Calculated properties

amorphous form of InGaZnO4, O atom (bonded to 1 In, 1 Ga and 1 Zn; 3.92 Å from the defect) at interstitial H (charge -1; as H on metal; nearest metals Zn at 1.7 Å, Zn at 1.7 Å, Zn at 2.6 Å, Zn at 2.8 Å and Zn at 3.3 Å) | HSE06 on r2SCAN geometries (remark: such values missed their lab check; a learned potential made the glass; usually not the lowest form at this charge; includes a lasting rearrangement of the glass; the sign means little, as η is near 1) | oxygen-17 quadrupolar coupling C_Q 5.66 MHz